plattnerite (PbO₂)
functional: r2SCAN
lattice constant a: 4.985 Å
lattice constant c: 3.405 Å
measured: a = 4.961, c = 3.385 Å (β, rutile structure, powder diffraction)

WPt4 (space group I4/m)
functional: r2SCAN
lattice constant a: 6.251 Å
lattice constant c: 3.909 Å
density: 20.96 g/cm³
mean distance to the nearest neighbour: 2.744 Å
mean distance from W to its 12 nearest neighbours: 2.771 Å

HfZrN₂ (space group P6̄m2), Ta atom occupying a Hf lattice site (Ta(Hf)), 12.5% Ta-doped
functional: r2SCAN
lattice constant a: 3.153 Å
lattice constant c: 5.460 Å
mean distance from the doped site to its 6 nearest neighbours: 2.230 Å
change in volume per atom: -0.674 %

LaInO₃ (space group P6₃/mmc), Ba atom occupying a La lattice site (Ba(La)), on 1 of 6 sublattice sites
functional: r2SCAN
lattice constant a: 3.854 Å
lattice constant c: 12.47 Å
mean distance from the doped site to its 6 nearest neighbours: 2.653 Å
change in volume per atom: 2.114 %